First-principles data

Formula, Space group, Method, Result
Ag2GeS3, Cc, r²SCAN, stiffness coefficient c44 13.6 GPa; stiffness coefficient c55 12.0 GPa; stiffness coefficient c66 11.6 GPa; stiffness coefficient c15 7.7 GPa; stiffness coefficient c25 -7.6 GPa; stiffness coefficient c35 -1.2 GPa
monoclinic CaGeSe₂, Pm, r²SCAN+rVV10 and r²SCAN, stiffness coefficient c11 75.5 GPa; stiffness coefficient c12 38.5 GPa; stiffness coefficient c13 9.4 GPa; stiffness coefficient c22 94.8 GPa; stiffness coefficient c23 11.7 GPa; stiffness coefficient c33 105 GPa
GaAlN2, P3m1, r²SCAN, stiffness coefficient c11 385 GPa; stiffness coefficient c12 136 GPa; stiffness coefficient c13 98.9 GPa; stiffness coefficient c33 405 GPa; stiffness coefficient c44 106 GPa; stiffness coefficient c14 -2.0 GPa
orthorhombic NbPt₂Sn₂Y, Pmn2₁, r²SCAN, stiffness coefficient c44 63.6 GPa; stiffness coefficient c55 67.7 GPa; stiffness coefficient c66 54.8 GPa
orthorhombic Mg₂O₄Si, Cmc2₁, r²SCAN, stiffness coefficient c44 146 GPa; stiffness coefficient c55 69.4 GPa; stiffness coefficient c66 44.6 GPa
orthorhombic ordered InAs₀.₇₅P₀.₂₅, Pmm2, r²SCAN+rVV10 and r²SCAN, stiffness coefficient c44 40.0 GPa; stiffness coefficient c55 40.0 GPa; stiffness coefficient c66 19.2 GPa
monoclinic B₆F₂Li₂O₉, Cc, r²SCAN, stiffness coefficient c44 18.1 GPa; stiffness coefficient c55 19.5 GPa; stiffness coefficient c66 36.3 GPa; stiffness coefficient c15 12.0 GPa; stiffness coefficient c25 13.3 GPa; stiffness coefficient c35 23.0 GPa
GaNbO4, Pnc2, r²SCAN, stiffness coefficient c44 56.8 GPa; stiffness coefficient c55 52.9 GPa; stiffness coefficient c66 99.1 GPa
orthorhombic ordered Ba₀.₅Sr₀.₅Y₂O₄, Pmc2₁, r²SCAN, stiffness coefficient c44 61.7 GPa; stiffness coefficient c55 57.7 GPa; stiffness coefficient c66 65.9 GPa
Tl2HgSiSe4, I-42m, r²SCAN+rVV10 and r²SCAN, stiffness coefficient c11 48.5 GPa; stiffness coefficient c12 23.1 GPa; stiffness coefficient c13 19.8 GPa; stiffness coefficient c33 80.5 GPa; stiffness coefficient c44 10.3 GPa; stiffness coefficient c66 10.6 GPa
orthorhombic Mo₂O₁₂Y₅, Pmn2₁, r²SCAN+U and HSE06, stiffness coefficient c11 287 GPa; stiffness coefficient c12 128 GPa; stiffness coefficient c13 92.5 GPa; stiffness coefficient c22 278 GPa; stiffness coefficient c23 110 GPa; stiffness coefficient c33 240 GPa
Ca4Al6O12S, I-43m, r²SCAN, stiffness coefficient c11 126 GPa; stiffness coefficient c12 80.3 GPa; stiffness coefficient c44 38.7 GPa
cubic AlCr₅Se₈, F4̄3m, r²SCAN and HSE06, stiffness coefficient c11 112 GPa; stiffness coefficient c12 60.2 GPa; stiffness coefficient c44 38.0 GPa
MgGa2Te4, I-42m, r²SCAN+rVV10 and r²SCAN, stiffness coefficient c11 53.0 GPa; stiffness coefficient c12 38.4 GPa; stiffness coefficient c13 22.3 GPa; stiffness coefficient c33 42.4 GPa; stiffness coefficient c44 18.8 GPa; stiffness coefficient c66 34.1 GPa
Cu2BeSiSe4, I-42m, r²SCAN, stiffness coefficient c11 107 GPa; stiffness coefficient c12 60.3 GPa; stiffness coefficient c13 60.0 GPa; stiffness coefficient c33 112 GPa; stiffness coefficient c44 47.7 GPa; stiffness coefficient c66 48.9 GPa
cubic GeHf₃O₈, P4̄3m, r²SCAN, stiffness coefficient c11 414 GPa; stiffness coefficient c12 166 GPa; stiffness coefficient c44 85.8 GPa
orthorhombic O₇ReTb₃, Amm2, r²SCAN and HSE06, stiffness coefficient c11 287 GPa; stiffness coefficient c12 129 GPa; stiffness coefficient c13 78.7 GPa; stiffness coefficient c22 314 GPa; stiffness coefficient c23 109 GPa; stiffness coefficient c33 161 GPa
Cd2Zn2Te3Se, C2, r²SCAN+rVV10 and r²SCAN, stiffness coefficient c44 26.0 GPa; stiffness coefficient c55 16.7 GPa; stiffness coefficient c66 26.6 GPa; stiffness coefficient c15 -7.9 GPa; stiffness coefficient c25 0.2 GPa; stiffness coefficient c35 6.8 GPa
tetragonal ordered Cd₀.₅Zn₀.₅Te, P4̄m2, r²SCAN+rVV10 and r²SCAN, stiffness coefficient c11 75.7 GPa; stiffness coefficient c12 25.1 GPa; stiffness coefficient c13 39.9 GPa; stiffness coefficient c33 63.9 GPa; stiffness coefficient c44 24.3 GPa; stiffness coefficient c66 11.2 GPa
monoclinic ordered CuInTe₁.₅S₀.₅, C2, r²SCAN+rVV10 and r²SCAN, stiffness coefficient c11 86.2 GPa; stiffness coefficient c12 47.6 GPa; stiffness coefficient c13 36.9 GPa; stiffness coefficient c22 75.2 GPa; stiffness coefficient c23 48.3 GPa; stiffness coefficient c33 87.5 GPa
orthorhombic K₂S₅, P2₁2₁2₁, r²SCAN+rVV10 and r²SCAN, stiffness coefficient c11 29.4 GPa; stiffness coefficient c12 11.5 GPa; stiffness coefficient c13 11.1 GPa; stiffness coefficient c22 39.0 GPa; stiffness coefficient c23 11.7 GPa; stiffness coefficient c33 27.9 GPa
monoclinic Al₅CuTe₈, C2, r²SCAN+rVV10 and r²SCAN, stiffness coefficient c44 30.7 GPa; stiffness coefficient c55 14.4 GPa; stiffness coefficient c66 30.8 GPa; stiffness coefficient c15 -0.3 GPa; stiffness coefficient c25 0.0 GPa; stiffness coefficient c35 0.1 GPa
tetragonal ordered Ge₀.₂₅Si₀.₇₅, P4̄m2, r²SCAN, stiffness coefficient c11 187 GPa; stiffness coefficient c12 28.7 GPa; stiffness coefficient c13 57.0 GPa; stiffness coefficient c33 158 GPa; stiffness coefficient c44 79.0 GPa; stiffness coefficient c66 50.8 GPa
rhombohedral Ba₄Nb₂O₁₂Te, R3m, r²SCAN, stiffness coefficient c11 218 GPa; stiffness coefficient c12 75.3 GPa; stiffness coefficient c13 60.3 GPa; stiffness coefficient c33 166 GPa; stiffness coefficient c44 47.3 GPa; stiffness coefficient c14 18.2 GPa
GePN3, P21, r²SCAN, stiffness coefficient c44 64.9 GPa; stiffness coefficient c55 70.9 GPa; stiffness coefficient c66 130 GPa; stiffness coefficient c15 7.6 GPa; stiffness coefficient c25 -4.2 GPa; stiffness coefficient c35 -4.8 GPa
monoclinic CsO₅SeV, P2₁, r²SCAN, stiffness coefficient c46 -3.4 GPa
hexagonal BaBr2, P-62m, r²SCAN+rVV10 and r²SCAN, stiffness coefficient c11 53.2 GPa; stiffness coefficient c12 27.5 GPa; stiffness coefficient c13 23.8 GPa; stiffness coefficient c33 45.6 GPa; stiffness coefficient c44 17.4 GPa
Zn3SeS2, Cc, r²SCAN, stiffness coefficient c44 29.4 GPa; stiffness coefficient c55 29.3 GPa; stiffness coefficient c66 38.2 GPa; stiffness coefficient c15 12.4 GPa; stiffness coefficient c25 -12.4 GPa; stiffness coefficient c35 -0.1 GPa
tetragonal AlGaSe₄Zn, I4̄, r²SCAN, stiffness coefficient c16 0.6 GPa
cubic Ba₃In₂O₁₁Zn₅, F4̄3m, r²SCAN, stiffness coefficient c11 157 GPa; stiffness coefficient c12 90.7 GPa; stiffness coefficient c44 59.4 GPa
orthorhombic LiNdO₆Ti₂, Pmc2₁, r²SCAN, stiffness coefficient c11 279 GPa; stiffness coefficient c12 117 GPa; stiffness coefficient c13 108 GPa; stiffness coefficient c22 274 GPa; stiffness coefficient c23 68.5 GPa; stiffness coefficient c33 187 GPa
tetragonal BeP₄Si₂Zn, I4̄, r²SCAN, stiffness coefficient c16 0.8 GPa